Calculated properties

Calculations on Nb3Au (Pm-3n) with BEEF-vdW yield a lattice parameter along the a axis of 5.251 Å. In the lab, it shows a = 5.21 Å (A15). Calculations on alpha-quartz-type gallium arsenate with SCAN yield an E_f of -1.62 eV per atom. In the lab, GaAsO4 (P3121) shows a formation enthalpy of -240.6 kcal/mol (298 K).